Relaxed structures from a DFT study of an In dangling bond (backed by two As and two O) near the interface of Al2O3 on In-terminated InAs(001)

They can include metastable forms and reference structures, such as a clean host or a free molecule. Learned potentials proposed many of the starting structures, and made any amorphous part.

A reaction's end (Al62As40H2In48O104), relaxed in r2SCAN:
256
Lattice="12.2171 0 0 0 12.2171 0 -0.1269 -0.2775 28.9809" pbc="T T T"
In 3.291 5.446 0.015
O 10.139 10.034 -0.003
In 2.695 0.177 0.325
In 8.951 6.133 0.537
In 6.311 8.744 0.496
In 11.942 9.036 0.472
In 6.167 2.979 0.594
In 9.22 11.85 0.624
As 1.39 4.187 1.434
As 4.447 7.318 1.634
As 1.459 10.572 1.768
As 10.739 1.332 1.9
As 4.412 1.486 1.858
As 7.408 10.598 1.985
As 7.558 4.568 2.103
As 10.643 7.407 2.053
In 0.08 5.797 3.227
In 3.004 8.96 3.196
In 2.863 3.009 3.323
In 9.165 2.928 3.362
In 9.061 9.032 3.386
In 0.027 12.051 3.439
In 5.902 12.148 3.434
In 5.912 6.034 3.469
As 1.505 7.433 4.787
As 1.489 1.417 4.931
As 7.566 1.408 4.863
As 4.413 4.446 4.929
As 10.717 4.418 4.877
As 7.522 7.537 4.925
As 4.446 10.486 4.858
As 10.626 10.542 4.899
In 9.107 5.959 6.338
In 12.16 8.945 6.345
In 6.024 2.923 6.392
In 6.027 9.059 6.444
In 2.988 12.054 6.408
In 9.074 12.075 6.404
In 12.145 2.89 6.457
In 2.959 6.003 6.469
As 4.525 1.364 7.929
As 7.57 4.457 7.896
As 10.614 7.456 7.912
As 1.436 10.52 7.888
As 10.583 1.384 7.95
As 1.436 4.436 7.972
As 4.541 7.503 7.969
As 7.552 10.579 7.973
In 2.984 2.891 9.448
In 9.085 8.993 9.439
In 3.025 9.082 9.429
In 12.123 12.043 9.418
In 9.059 2.935 9.457
In 6.061 5.945 9.486
In 12.08 5.911 9.491
In 6.045 12.113 9.523
As 1.499 7.474 10.839
As 1.416 1.371 10.961
As 7.56 1.458 11.042
As 4.535 4.367 10.986
As 7.586 7.472 11.013
As 10.614 10.534 10.951
As 4.487 10.607 11.031
As 10.565 4.384 11.076
In 0.032 9.004 12.349
In 2.964 5.946 12.388
In 6.024 9.012 12.499
In 9.11 12.093 12.473
In 2.963 -0.038 12.555
In 12.104 2.807 12.569
In 9.105 5.987 12.616
In 6.016 2.913 12.65
As 4.386 7.502 13.91
As 10.837 7.505 13.898
As 7.495 10.66 13.938
As 1.445 4.429 13.966
As 1.414 10.572 13.969
As 10.655 1.224 14.188
As 4.457 1.393 14.219
As 7.466 4.537 14.199
In 9.215 9.156 15.159
In 8.78 2.597 15.375
In 3.188 3.296 15.53
In 0.013 5.949 15.524
In 2.935 9.14 15.521
In 5.732 6.01 15.641
H 8.244 7.712 15.647
In 12.013 11.673 15.723
In 5.89 11.885 15.718
O 7.203 1.336 16.006
O 4.737 10.094 16.119
O 11.004 9.904 16.263
O 4.011 5.02 16.514
O 10.894 5.12 16.749
O 6.388 7.554 16.926
O 1.39 6.719 16.987
O 3.777 7.711 17.138
O 1.183 0.079 17.223
Al 5.167 8.773 17.217
O 2.387 2.62 17.341
O 8.309 9.812 17.266
O 8.93 2.675 17.424
O 1.745 9.635 17.477
Al 3.034 6.11 17.587
O 9.749 7.73 17.597
Al 7.958 8.07 17.584
Al 9.8 5.953 17.739
Al 7.259 1.368 17.775
O 11.458 1.793 17.794
O 8.15 5.345 17.806
O 6.008 0.087 17.941
Al 0.927 1.689 17.929
Al 10.737 9.201 17.853
Al 1.33 8.081 18.128
O 8.658 0.469 18.447
Al 1.854 11.152 18.386
Al 8.669 10.962 18.529
Al 8.21 3.792 18.57
O 5.707 9.638 18.608
Al 9.981 1.763 18.711
O 6.718 2.801 18.735
O 10.431 10.675 18.8
O 12 8.468 18.915
O 3.422 11.488 18.923
Al 2.936 3.143 18.962
O 2.61 4.882 18.954
Al 5.099 11.249 18.998
O 2.426 7.364 19.308
O 7.567 7.717 19.315
O 5.516 5.141 19.435
O 10.017 5.891 19.483
O 1.594 2.134 19.595
O 9.201 3.055 19.862
Al 6.377 6.52 19.901
O 0.781 11.539 19.879
O 8.038 10.234 19.957
O 4.228 2.652 20.089
Al 5.794 3.554 20.053
Al 6.571 9.175 20.197
Al 11.189 11.526 20.153
O 10.611 0.951 20.309
O 0.232 6.195 20.337
Al 1.944 5.711 20.422
O 5.269 7.839 20.353
O 11.547 3.406 20.479
Al 11.133 5.053 20.536
Al 3.559 7.928 20.543
Al 11.642 7.839 20.568
Al 9.069 6.629 20.839
O 5.546 10.802 20.768
Al 0.835 2.81 21.036
O 9.897 8.175 20.957
O 7.465 6.091 21.249
O 2.979 9.437 21.233
Al 1.537 -0.044 21.412
Al 10.093 2.413 21.365
Al 8.93 9.751 21.433
O 3.098 6.526 21.501
O 10.61 10.55 21.526
O 3.294 0.102 21.621
Al 4.225 1.661 21.645
O 6.695 3.6 21.579
O 1.721 4.241 21.57
O 5.924 1.103 21.661
O 10.119 5.54 21.876
O 7.357 8.824 21.936
Al 4.088 10.669 21.93
O 0.308 8.296 21.964
O 0.832 1.416 22.104
Al 6.6 11.755 22.244
O 8.77 1.695 22.348
O 8.279 11.185 22.347
Al 1.666 9.354 22.511
O 0.85 10.952 22.466
Al 7.075 2.193 22.608
Al 7.09 5.164 22.72
O 3.827 2.721 22.936
O 10.987 2.994 22.929
O 5.283 5.187 22.997
Al 4.038 6.43 22.964
Al 11.426 10.783 23.099
O 4.83 7.942 23.16
O 5.366 10.952 23.177
Al 8.985 0.22 23.447
Al 1.511 4.594 23.352
O 0.14 5.631 23.406
Al 6.543 8.175 23.387
O 10.858 0.236 23.504
O 8.467 4.355 23.518
Al 12.077 1.717 23.649
Al 10.451 4.977 23.587
O 3.022 10.413 23.598
O 7.16 0.598 23.791
Al 0.027 7.447 23.794
O 1.802 8.242 23.84
Al 4.792 3.751 23.917
O 2.85 5.588 24.04
O 7.237 6.638 23.972
O 6.343 2.869 24.184
O 11.503 9.387 24.174
O 1.081 3.157 24.272
O 10.48 6.749 24.292
Al 4.268 11.333 24.451
O 8.947 11.359 24.948
O 6.585 9.1 24.968
O 4.494 0.71 25.059
Al 8.351 3.644 25.123
Al 2.687 9.188 25.065
O 0.647 0.913 25.232
Al 6.496 1.301 25.334
O 10.084 4.158 25.335
Al 7.502 10.488 25.533
O 4.513 4.533 25.551
Al 3.417 5.964 25.723
O 0.382 7.534 25.685
Al 7.335 6.42 25.764
O 3.582 7.764 25.776
O 4.226 10.171 25.783
O 8.186 2.025 25.898
Al 1.323 2.477 25.876
Al 12.003 9.286 25.897
Al 10.467 6.917 26.023
O 1.454 10.161 26.004
O 7.27 4.642 26.158
Al 5.218 8.452 26.174
O 6.461 11.754 26.222
O 11.405 10.933 26.412
Al 0.701 11.793 26.408
O 5.856 6.879 26.545
O 8.763 7.129 26.486
Al 9.724 11.193 26.545
Al 4.109 1.41 26.637
O 5.657 2.261 26.719
O 2.775 2.405 26.746
Al 5.68 4.061 26.773
Al 10.91 4.049 26.869
O 10.751 8.454 26.944
O 8.445 9.984 26.927
O 0.185 3.135 27.018
O 2.303 5.655 27.056
O 11.414 5.729 27.065
Al 5.127 10.994 27.118
Al 0.773 6.61 27.163
Al 8.738 1.801 27.604
O 4.057 -0.013 27.746
O 9.539 0.236 27.7
O 5.525 9.412 27.722
Al 9.111 8.586 27.76
O 10.064 2.918 27.942
O 0.973 0.365 27.991
H 9.111 5.056 28.045
O 5.034 4.272 28.402
O 0.982 7.594 28.539
O 7.561 1.575 28.844
In 11.947 2.046 28.807
O 8.028 7.744 28.929

A reaction's end (Al62As40H2In48O104), relaxed in r2SCAN:
256
Lattice="12.2171 0 0 0 12.2171 0 -0.1269 -0.2775 28.9809" pbc="T T T"
In 3.28 5.447 -0.002
O 10.116 10.02 0.002
In 2.699 0.186 0.319
In 6.293 8.745 0.501
In 11.926 9.014 0.457
In 6.147 3.003 0.596
In 8.92 6.132 0.55
In 9.21 11.834 0.627
As 1.351 4.215 1.421
As 4.402 7.34 1.622
As 1.417 10.593 1.751
As 10.693 1.355 1.895
As 4.378 1.522 1.859
As 7.362 10.623 1.975
As 7.505 4.599 2.123
As 10.595 7.434 2.064
In 0.034 5.822 3.225
In 2.951 8.988 3.187
In 2.807 3.038 3.317
In 9.117 2.953 3.366
In 9.008 9.066 3.391
In 12.2 12.079 3.428
In 5.853 12.172 3.43
In 5.85 6.069 3.475
As 1.437 7.482 4.782
As 7.501 1.447 4.863
As 1.418 1.463 4.93
As 4.334 4.493 4.928
As 10.653 4.463 4.879
As 7.439 7.598 4.926
As 4.375 10.531 4.857
As 10.559 10.6 4.893
In 9.031 6.021 6.319
In 12.089 9.007 6.334
In 5.945 2.966 6.379
In 2.915 12.104 6.409
In 9.006 12.127 6.413
In 12.076 2.94 6.466
In 2.88 6.058 6.467
In 5.937 9.11 6.462
As 4.434 1.431 7.928
As 7.468 4.538 7.861
As 10.513 7.548 7.893
As 1.352 10.579 7.891
As 10.503 1.447 7.962
As 1.345 4.517 7.979
As 4.421 7.575 7.992
As 7.462 10.645 7.98
In 2.901 2.974 9.447
In 8.964 3.039 9.419
In 12.05 12.104 9.43
In 5.938 -0.045 9.524
In 5.952 6.003 9.471
In 11.98 6.023 9.467
In 2.896 9.141 9.478
In 8.996 9.073 9.454
As 1.307 1.489 10.945
As 1.327 7.572 10.918
As 7.411 1.607 10.982
As 4.419 4.474 11.008
As 10.433 4.535 11.028
As 7.46 7.544 11.004
As 10.482 10.649 10.972
As 4.388 10.666 11.055
In 9.013 0.127 12.42
In 2.82 6.021 12.431
In 12.076 9.137 12.425
In 2.877 0.094 12.518
In 11.906 2.916 12.511
In 5.86 8.989 12.529
In 8.873 5.994 12.618
In 5.923 3.034 12.671
As 7.324 10.794 13.793
As 1.33 4.445 13.948
As 10.729 7.418 13.925
As 4.27 7.506 14.009
As 1.344 10.694 13.951
As 10.659 1.305 14.146
As 4.384 1.461 14.204
As 7.332 4.612 14.312
H 9.878 8.257 14.866
In 8.792 2.654 15.314
In 9.316 10.567 15.378
In 3.081 3.311 15.515
In 2.91 9.31 15.468
In 0.094 6.028 15.59
In 5.83 11.977 15.684
In 5.623 6.096 15.854
O 7.301 1.289 15.967
In 11.999 11.189 15.97
O 4.747 10.121 16.091
O 6.76 7.905 16.472
O 3.958 4.896 16.56
O 1.623 6.802 16.844
O -0.072 9.076 16.757
O 10.987 5.309 16.891
Al 5.321 8.788 17.104
O 8.321 10.044 17.225
O 1.185 -0.101 17.296
O 2.396 2.493 17.319
O 4.384 7.32 17.32
O 8.974 2.661 17.395
O 9.668 7.824 17.577
Al 7.968 8.332 17.645
Al 7.339 1.368 17.738
Al 3.11 6.093 17.695
O 2.317 9.564 17.654
O 11.516 1.766 17.776
O 8.146 5.318 17.811
Al 9.741 6.032 17.776
O 6.079 0.101 17.897
Al 0.967 1.558 17.922
Al 1.255 8.182 17.941
Al 10.934 9.01 17.991
O 8.723 0.49 18.483
O 5.773 9.649 18.55
Al 2.044 11.111 18.469
Al 8.259 3.766 18.558
Al 8.789 11.005 18.601
Al 10.057 1.763 18.696
O 6.773 2.782 18.721
O 10.547 10.614 18.716
Al 2.96 3.05 18.925
O 2.6 4.782 18.963
Al 5.185 11.271 18.97
O 3.544 11.693 18.987
O 12.106 8.388 19.148
O 2.434 7.284 19.16
O 7.458 7.736 19.225
O 5.513 5.122 19.435
O 10.011 5.918 19.513
O 1.637 2.039 19.595
O 9.288 3.057 19.846
Al 6.352 6.517 19.895
O 8.127 10.142 19.927
O 0.88 11.457 19.915
Al 5.814 3.527 20.022
O 4.267 2.6 20.059
Al 11.288 11.457 20.136
Al 6.564 9.159 20.192
O 10.671 0.88 20.285
Al 1.952 5.627 20.411
O 0.239 6.079 20.398
O 5.249 7.843 20.373
Al 3.52 7.898 20.413
O 11.605 3.319 20.488
Al 11.122 4.949 20.478
Al 11.676 7.707 20.698
O 5.602 10.762 20.744
Al 0.904 2.739 21.033
Al 9.118 6.537 20.954
O 9.911 8.093 21.055
O 7.472 6.083 21.229
O 2.978 9.394 21.198
Al 10.153 2.344 21.364
O 3.082 6.527 21.446
Al 1.588 -0.109 21.459
O 6.724 3.573 21.545
Al 8.958 9.685 21.452
O 10.649 10.489 21.493
O 5.965 1.066 21.638
Al 4.261 1.611 21.616
O 1.764 4.177 21.585
O 3.339 0.044 21.664
O 10.164 5.418 21.882
O 7.359 8.795 21.924
Al 4.125 10.6 21.908
O 0.868 1.356 22.119
O 0.326 8.2 22.074
Al 6.632 11.728 22.248
O 8.798 1.644 22.311
O 8.312 11.142 22.331
Al 1.709 9.289 22.539
O 0.873 10.881 22.488
Al 7.109 2.173 22.582
Al 7.086 5.127 22.698
O 3.851 2.677 22.901
O 11.011 2.933 22.945
O 5.28 5.158 22.948
Al 4.036 6.411 22.91
Al 11.441 10.73 23.092
O 4.835 7.906 23.19
O 5.396 10.905 23.16
Al 9.011 0.183 23.435
Al 1.54 4.536 23.354
Al 6.547 8.142 23.38
O 10.879 0.186 23.484
O 8.454 4.298 23.495
O 0.162 5.558 23.462
Al 10.515 4.906 23.603
O 3.053 10.348 23.581
Al 12.107 1.663 23.655
O 7.187 0.567 23.772
Al 0.058 7.388 23.828
Al 4.798 3.722 23.883
O 7.253 6.601 23.948
O 1.83 8.2 23.891
O 2.868 5.567 24.008
O 6.344 2.832 24.153
O 11.484 9.37 24.202
O 1.118 3.099 24.274
O 10.495 6.7 24.287
Al 4.283 11.297 24.424
O 8.961 11.337 24.943
O 4.498 0.674 25.04
O 6.602 9.069 24.959
Al 8.353 3.611 25.105
Al 2.707 9.164 25.094
O 0.649 0.873 25.241
Al 6.502 1.277 25.31
O 10.091 4.113 25.318
O 4.517 4.507 25.518
Al 7.512 10.464 25.52
Al 3.425 5.944 25.698
Al 7.35 6.387 25.744
O 0.365 7.506 25.703
O 3.591 7.741 25.811
O 4.235 10.15 25.771
O 8.186 1.997 25.881
Al 1.332 2.437 25.887
Al 11.998 9.266 25.91
Al 10.476 6.897 26.02
O 1.457 10.136 26.017
O 7.278 4.61 26.14
Al 5.237 8.417 26.166
O 6.468 11.73 26.203
O 11.404 10.908 26.45
Al 0.7 11.765 26.427
O 5.87 6.842 26.52
O 8.77 7.104 26.476
Al 9.721 11.176 26.55
Al 4.12 1.377 26.621
O 5.658 2.24 26.689
Al 5.678 4.039 26.748
O 2.782 2.364 26.756
Al 10.914 4.016 26.854
O 8.447 9.959 26.914
O 0.189 3.109 27.014
O 2.3 5.625 27.029
O 10.753 8.425 26.969
O 11.406 5.695 27.061
Al 5.136 10.97 27.104
Al 0.768 6.57 27.171
Al 8.72 1.791 27.596
O 4.069 -0.039 27.742
O 9.503 0.217 27.701
O 5.538 9.387 27.706
Al 9.099 8.564 27.757
O 10.058 2.898 27.924
O 0.966 0.359 27.998
H 9.101 5.028 28.078
O 5.02 4.266 28.374
O 0.969 7.539 28.56
O 7.538 1.61 28.836
In 11.936 2.041 28.813
O 7.998 7.734 28.916

A reaction's end (Al62As40H2In48O104), relaxed in HSE06:
256
Lattice="12.2171 0 0 0 12.2171 0 -0.1269 -0.2775 28.9809" pbc="T T T"
In 3.301 5.478 0.023
In 2.693 0.178 0.315
In 6.327 8.772 0.491
In 11.952 9.021 0.524
In 6.154 3.03 0.626
In 8.952 6.15 0.568
In 9.287 11.804 0.642
As 1.409 4.208 1.454
As 4.47 7.341 1.648
As 1.467 10.584 1.787
As 10.753 1.343 1.896
As 4.411 1.49 1.857
As 7.436 10.602 1.996
As 7.559 4.594 2.138
As 10.634 7.418 2.098
In 0.084 5.804 3.248
In 3.015 8.972 3.211
In 2.874 3.009 3.333
In 9.164 2.928 3.366
In 9.06 9.042 3.433
In 0.033 12.068 3.448
In 5.912 12.157 3.427
In 5.915 6.056 3.495
As 1.512 7.445 4.797
As 1.494 1.426 4.942
As 7.568 1.413 4.87
As 10.717 4.417 4.884
As 4.417 4.455 4.937
As 4.461 10.5 4.864
As 10.636 10.561 4.916
As 7.523 7.545 4.958
In 6.027 2.931 6.398
In 9.113 5.958 6.351
In 12.168 8.956 6.355
In 2.996 12.061 6.412
In 9.079 12.087 6.416
In 12.149 2.896 6.465
In 2.962 6.008 6.475
In 6.027 9.073 6.462
As 4.528 1.373 7.934
As 7.574 4.458 7.905
As 10.62 7.463 7.916
As 1.444 10.53 7.895
As 10.589 1.393 7.96
As 1.439 4.442 7.977
As 4.54 7.51 7.976
As 7.557 10.589 7.983
In 9.09 8.998 9.442
In 3.025 9.086 9.436
In 12.129 12.05 9.424
In 2.985 2.897 9.452
In 9.063 2.939 9.467
In 12.083 5.917 9.492
In 6.063 5.951 9.487
In 6.045 12.122 9.526
As 1.5 7.477 10.842
As 1.419 1.378 10.967
As 7.561 1.46 11.046
As 4.535 4.376 10.986
As 7.591 7.475 11.011
As 10.62 10.538 10.952
As 4.489 10.614 11.032
As 10.571 4.39 11.078
In 0.031 9.002 12.349
In 2.962 5.949 12.391
In 6.031 9.019 12.491
In 9.112 12.093 12.472
In 2.966 -0.033 12.557
In 12.103 2.812 12.573
In 6.015 2.92 12.645
In 9.105 5.988 12.616
As 4.385 7.515 13.897
As 10.836 7.506 13.897
As 7.499 10.66 13.935
As 1.443 4.435 13.968
As 1.421 10.566 13.964
As 10.654 1.224 14.185
As 4.457 1.403 14.216
As 7.466 4.535 14.197
In 9.217 9.156 15.157
In 8.768 2.585 15.376
In 3.178 3.297 15.538
In 0.011 5.954 15.527
In 2.949 9.149 15.519
In 5.72 6.02 15.617
H 8.254 7.715 15.639
In 12.019 11.663 15.709
In 5.889 11.889 15.71
O 7.2 1.33 16.007
O 4.748 10.092 16.112
O 10.992 9.914 16.262
O 4.007 5.027 16.497
O 10.904 5.142 16.758
O 6.395 7.55 16.904
O 1.393 6.723 16.982
O 3.778 7.714 17.126
O 1.167 0.077 17.22
Al 5.174 8.766 17.206
O 2.387 2.616 17.347
O 8.32 9.806 17.271
O 8.928 2.661 17.419
O 1.744 9.634 17.473
Al 3.033 6.115 17.576
O 9.743 7.726 17.6
Al 7.956 8.07 17.585
Al 7.263 1.356 17.775
O 11.46 1.802 17.799
O 8.167 5.331 17.825
Al 9.805 5.952 17.755
Al 10.727 9.199 17.848
O 6.011 0.073 17.927
Al 0.924 1.687 17.936
Al 1.333 8.081 18.127
O 8.662 0.46 18.444
Al 1.851 11.151 18.378
Al 8.67 10.955 18.533
Al 8.213 3.775 18.57
O 5.705 9.628 18.601
Al 9.983 1.757 18.711
O 6.724 2.786 18.738
O 10.43 10.666 18.804
O 2.616 4.884 18.948
O 11.996 8.462 18.906
O 3.422 11.482 18.904
Al 2.932 3.145 18.967
Al 5.097 11.238 18.983
O 2.432 7.363 19.304
O 7.558 7.715 19.309
O 5.538 5.13 19.436
O 10.031 5.899 19.498
O 1.591 2.141 19.598
O 9.207 3.042 19.857
Al 6.384 6.513 19.905
O 0.781 11.544 19.87
O 8.03 10.231 19.956
O 4.23 2.652 20.086
Al 5.801 3.545 20.053
Al 6.566 9.167 20.191
Al 11.188 11.521 20.152
O 10.614 0.945 20.305
O 0.237 6.193 20.339
O 5.269 7.829 20.348
Al 1.946 5.709 20.417
O 11.543 3.405 20.483
Al 11.14 5.053 20.549
Al 3.563 7.922 20.546
Al 11.637 7.832 20.56
O 5.538 10.799 20.755
Al 9.077 6.623 20.852
Al 0.828 2.809 21.041
O 9.894 8.173 20.959
O 2.978 9.431 21.229
O 7.472 6.087 21.252
Al 1.535 -0.044 21.402
Al 10.094 2.402 21.363
Al 8.922 9.746 21.428
O 3.101 6.517 21.496
O 10.6 10.549 21.521
O 3.29 0.104 21.609
Al 4.229 1.659 21.641
O 6.697 3.593 21.58
O 1.713 4.243 21.57
O 5.925 1.099 21.657
O 10.124 5.538 21.884
O 7.353 8.819 21.93
Al 4.081 10.671 21.915
O 0.299 8.295 21.956
O 0.829 1.411 22.101
Al 6.596 11.752 22.238
O 8.768 1.684 22.345
O 8.27 11.177 22.347
O 0.844 10.948 22.447
Al 1.658 9.351 22.499
Al 7.076 2.186 22.608
Al 7.089 5.157 22.72
O 3.837 2.717 22.931
O 10.985 2.982 22.926
O 5.285 5.178 22.997
Al 4.038 6.417 22.961
Al 11.423 10.779 23.088
O 4.831 7.925 23.153
O 5.358 10.946 23.159
Al 8.979 0.21 23.443
Al 1.508 4.593 23.353
O 0.138 5.629 23.416
Al 6.539 8.166 23.379
O 10.851 0.226 23.498
O 8.465 4.353 23.522
Al 12.069 1.709 23.643
Al 10.45 4.98 23.594
O 3.014 10.413 23.59
O 7.157 0.593 23.786
Al 0.027 7.45 23.797
O 1.792 8.246 23.827
Al 4.796 3.744 23.915
O 2.852 5.584 24.041
O 7.236 6.634 23.967
O 6.348 2.864 24.181
O 11.503 9.392 24.166
O 1.078 3.149 24.264
O 10.485 6.751 24.29
Al 4.268 11.318 24.439
O 6.577 9.098 24.958
O 8.936 11.355 24.951
O 4.492 0.689 25.05
Al 8.342 3.643 25.125
Al 2.664 9.191 25.057
O 0.618 0.918 25.236
Al 6.496 1.297 25.329
O 10.076 4.164 25.335
O 4.505 4.524 25.547
Al 7.496 10.48 25.533
Al 3.43 5.972 25.724
O 0.398 7.551 25.683
Al 7.317 6.411 25.757
O 3.568 7.774 25.762
O 4.216 10.165 25.774
O 8.182 2.025 25.898
Al 1.316 2.471 25.867
Al 11.989 9.289 25.889
Al 10.451 6.905 26.016
O 1.437 10.174 25.996
O 7.257 4.636 26.16
Al 5.205 8.454 26.154
O 6.455 11.744 26.217
O 11.387 10.936 26.423
Al 0.68 11.798 26.412
O 5.826 6.872 26.51
O 8.749 7.104 26.487
Al 4.107 1.389 26.622
Al 9.704 11.189 26.55
O 5.642 2.25 26.697
O 2.765 2.369 26.726
Al 5.669 4.042 26.767
Al 10.918 4.048 26.859
O 10.732 8.445 26.906
O 8.438 9.968 26.922
O 0.203 3.153 27.02
O 11.422 5.731 27.044
O 2.321 5.686 27.071
Al 5.118 10.986 27.103
Al 0.772 6.625 27.158
Al 8.727 1.808 27.609
O 4.053 -0.027 27.744
O 9.474 0.214 27.719
Al 9.114 8.571 27.746
O 5.516 9.405 27.712
O 10.089 2.894 27.918
O 0.965 0.369 27.997
H 9.169 5.046 28.103
O 5.02 4.269 28.396
O 0.953 7.596 28.543
O 7.543 1.686 28.839
In 11.966 2.073 28.807
O 8.028 7.742 28.924
O 10.04 9.727 28.965
